compound & space group & system & theory & volume [Å^3/atom] \\
\hline
Ag$_2$ZnSnS$_3$Te & Cm, No. 8 & - & r2SCAN meta-GGA & 24.8 \\
Zr$_4$RuPd & P4/mmm, No. 123 & - & PET-OMat-S (machine-learned potential) & 19.7 \\
InPbS$_3$ & C2/m, No. 12 & - & r2SCAN+D3(BJ) & 25.2 \\
Ag2ZnSnSTe3 & #8 & (001) biaxial strain, ε = -2% & DFT (PBEsol) & 28.3 \\